At the r2SCAN+U level, Cu2CoF6 (space group P-1) shows a cobalt electric field gradient (V_zz) of 8.47 ×10²¹ V/m², a η_Q(Co) of 0.41, a magnitude of C_Q(Co) of 86.0 MHz and a highest nuclear quadrupole resonance frequency of cobalt of 18.1 MHz.
According to r2SCAN meta-GGA, CdTcO4I (space group C2/m) has a computed smallest valence-to-conduction band separation at the same k-point of 1.57 eV and a computed band gap in the presence of spin-orbit coupling of 1.51 eV.
According to r2SCAN meta-GGA, MgRhIn3 (space group Cmcm) has an interband ε_2 at 0.5 eV of 74, an interband ε_2 at 0.75 eV of 60, an interband ε_2 at 1 eV of 48, an interband ε_2 at 1.25 eV of 37, an interband ε_2 at 1.5 eV of 31 and an interband ε_2 at 2 eV of 20.
At the r2SCAN meta-GGA level, Sr2Au (space group Pnnm) shows a mean atoms-in-molecules (AIM) charge on Sr of 1.16 e and a mean atoms-in-molecules (AIM) charge on Au of -2.31 e.
According to r2SCAN meta-GGA, Ba2Pd6BiP (space group Pmmn) has a barium electric field gradient (V_zz) of 3.60 ×10²¹ V/m², a η_Q(Ba) of 0.14, a magnitude of C_Q(Ba) of 20.5 MHz, a highest nuclear quadrupole resonance frequency of barium of 10.3 MHz, a bismuth electric field gradient (V_zz) of 16.2 ×10²¹ V/m² and a η_Q(Bi) of 0.84.
At the r2SCAN meta-GGA level, Hf4TaIn3 (space group I4/mmm) shows an elastic constant C11 of 150 GPa, an elastic constant C12 of 110 GPa, an elastic constant C13 of 88.8 GPa, an elastic constant C33 of 163 GPa, an elastic constant C44 of 86.1 GPa and an elastic constant C66 of 81.0 GPa.
At the r2SCAN+U level, sodium dineptunate (space group C2/m) shows an abs(m_spin) on Np (SOC) of 0.78 μB.
At the r2SCAN meta-GGA level, Ba4EuPd3O12 (space group C2/m) shows a magnetic moment of 0.25 Bohr magnetons per atom.
According to r2SCAN+rVV10, SrSnS2 (space group Pmn21) has a B/G ratio of 1.79, a longitudinal acoustic velocity of 4.43 km/s, a shear-wave speed c_s of 2.50 km/s, a mean sound speed of 2.79 km/s, a Debye temperature T_D of 279 K and a minimum lattice contribution to the thermal conductivity of 0.60 W m⁻¹ K⁻¹.
At the r2SCAN meta-GGA level, molybdic oxide (space group P6_3/m) shows a molybdenum electric field gradient (V_zz) of 5.34 ×10²¹ V/m², a η_Q(Mo) of 0.94, a magnitude of C_Q(Mo) of 2.84 MHz and a highest nuclear quadrupole resonance frequency of molybdenum of 0.759 MHz.
According to r2SCAN+rVV10, SmSbTe (space group P4/nmm) has a mean atoms-in-molecules (AIM) charge on Sm of 1.65 e, a mean atoms-in-molecules (AIM) charge on Sb of -0.52 e and a mean atoms-in-molecules (AIM) charge on Te of -1.13 e.
According to r2SCAN meta-GGA, cupric phosphate (space group P2_1/c) has an electron effective mass of 18.00 mₑ.
At the r2SCAN meta-GGA level, NaLa2PtO6 (space group P2_1/c) shows a Fermi-level density of states of 0.31 per eV per atom.
At the r2SCAN+rVV10 level, CsNiUSe3 (space group Cmcm) shows a mean Bader atomic volume of cesium of 36.3 Å^3, a mean Bader atomic volume of nickel of 14.3 Å^3, a mean Bader atomic volume of uranium of 20.1 Å^3 and a mean Bader atomic volume of selenium of 32.8 Å^3.
According to r2SCAN meta-GGA, ZrPt2 (space group Pnma) has a mean Bader atomic volume of zirconium of 12.0 Å^3 and a mean Bader atomic volume of platinum of 19.7 Å^3.
According to r2SCAN meta-GGA, SrCaPtZn (space group Amm2) has a lightness (L*) of 77, a color coordinate a* of -1, a CIELAB b* of 3 and a C* (CIELAB color) of 4.
At the r2SCAN meta-GGA level, Sr3Cu2In7 (space group R-3m) shows a lightness (L*) of 84, a color coordinate a* of 0.00, a CIELAB b* of 3 and a C* (CIELAB color) of 3.
At the r2SCAN meta-GGA level, BaPbPdF6 (space group Aea2) shows a ΔE_hull of 7 meV atom⁻¹, an atomization energy per atom of 4.31 eV atom⁻¹, a density of 6.05 g/cm^3 and a formation enthalpy with spin-orbit coupling of -2.683 eV atom⁻¹.
According to r2SCAN meta-GGA, ZrFe2P2 (space group I4/mmm) has a zirconium electric field gradient (V_zz) of -3.75 ×10²¹ V/m², a η_Q(Zr) of 0.00, a magnitude of C_Q(Zr) of 15.9 MHz, a highest nuclear quadrupole resonance frequency of zirconium of 4.78 MHz, an iron electric field gradient (V_zz) of 0.33 ×10²¹ V/m² and a η_Q(Fe) of 0.00.
At the r2SCAN meta-GGA level, Zn3CrN4 (space group Pmn21) shows a bulk modulus B_0 of 169 GPa.
According to r2SCAN+U, TlBa2LaCu2O7 (space group Pmm2) has a 5d orbital population per La atom (occupied states) of 1.2, a mean energy of the filled lanthanum 5d states measured from the valence band edge of -2.83 eV, a 4f orbital population per La atom (occupied states) of 0.3, a mean energy of the filled lanthanum 4f states measured from the valence band edge of -1.58 eV, a 3d orbital population per Cu atom (occupied states) of 9.2 and a mean energy of the filled copper 3d states measured from the valence band edge of -3.69 eV.
According to r2SCAN meta-GGA, Ca122 (space group I4/mmm) has an arsenic electric field gradient (V_zz) of -1.84 ×10²¹ V/m², a η_Q(As) of 0.20, a magnitude of C_Q(As) of 13.8 MHz and a highest nuclear quadrupole resonance frequency of arsenic of 6.96 MHz.
According to r2SCAN meta-GGA, FeBi2 (space group I4/mcm) has a density of states at the Fermi energy including spin-orbit interaction of 0.56 per eV per atom.
According to r2SCAN+rVV10, Tl2CeNp2Se6 (space group C2/m) has a first-neighbor distance r(Np–Se) of 2.88 Å, a first-neighbor distance r(Ce–Se) of 2.93 Å and a first-neighbor distance r(Tl–Se) of 3.29 Å.